First-principles data

Task: estimate the r²SCAN molecular dynamics result for the recoil ejection of Cl from the surface of rearranged form of bare β-Ga2O3(010), then modified (O replaced by 2 Cl: 0.7 per nm²) (kick along the outward normal to the Cl atom, which has 2 Cl-Ga bonds to the surface and is outermost, 1.37 nm² cell at 0 K, one trajectory after a recoil of 5.854 eV).
Answer: sphere-integrated magnetic moment on the Cl after 9.45 fs 0.00 μ_B, sphere-integrated magnetic moment on the Cl after 20.18 fs 0.00 μ_B, sphere-integrated magnetic moment on the Cl after 32.43 fs 0.00 μ_B, sphere-integrated magnetic moment on the Cl after 44.01 fs 0.00 μ_B, sphere-integrated magnetic moment on the Cl after 59.67 fs 0.00 μ_B and sphere-integrated magnetic moment on the Cl after 77.21 fs 0.00 μ_B